## Ni2AuTe3 (space group P-3m1)
r²SCAN results
Ni 3d orbital occupancy per atom: 8.9
occupied Ni 3d band centre relative to E_F: -1.92 eV
Au 5d orbital occupancy per atom: 9.8
occupied Au 5d band centre relative to E_F: -3.57 eV
Te 5s orbital occupancy per atom: 1.9
occupied Te 5s band centre relative to E_F: -11.57 eV

## La2FeGa10 (space group I4/mmm)
r²SCAN results
La 5d orbital occupancy per atom: 2.1
occupied La 5d band centre relative to E_F: -2.86 eV
La 4f orbital occupancy per atom: 0.2
occupied La 4f band centre relative to E_F: -1.47 eV
Fe 3d orbital occupancy per atom: 6.7
occupied Fe 3d band centre relative to E_F: -2.61 eV